DFT results

With rev-vdW-DF2, we obtain for ZrCl4 adsorbed on bare Ta(110) (coverage 0.81 per nm², intact) (remark: partly dissociated, with a bond stretched by over 18%) a shortest Zr-Ta bond length between adsorbate and surface of 2.43 angstrom.